Simulation summary

r2SCAN meta-GGA gives Zr3Pd2Cu in P4/mmm a PDOS(E_F) of zirconium 4d orbitals per eV per atom of Zr of 1.48, a PDOS(E_F) of palladium 4d orbitals per eV per atom of Pd of 0.38 and a PDOS(E_F) of copper 3d orbitals per eV per atom of Cu of 0.23.
r2SCAN meta-GGA gives orthorhombic Mg3Al in Imm2 a PDOS(E_F) of aluminum 3p orbitals per eV per atom of Al of 0.47.
r2SCAN meta-GGA predicts that tetragonal Pt7AlSi2 in I4/mmm has a PDOS(E_F) of platinum 5d orbitals per eV per atom of Pt of 0.30, a PDOS(E_F) of aluminum 3p orbitals per eV per atom of Al of 0.17 and a PDOS(E_F) of silicon 3p orbitals per eV per atom of Si of 0.21.
r2SCAN meta-GGA predicts that monoclinic VPd3Pt4 in C2/m has a PDOS(E_F) of vanadium 3d orbitals per eV per atom of V of 1.07, a PDOS(E_F) of palladium 4d orbitals per eV per atom of Pd of 0.70 and a PDOS(E_F) of platinum 5d orbitals per eV per atom of Pt of 0.71.